First-principles data

crystal, space group, system, functional, remark, orientationally averaged effective hole mass (harmonic average) [m₀]
CBr3F, Pnma, external pressure of 4.5 GPa, r2SCAN+D3(BJ), -, 1.904
Na2Ga2SeTe3, Fmm2, -1.2% biaxial strain in the (010) plane, DFT (LDA), doubtful: the gap is so narrow that the bands may be inverted, 0.463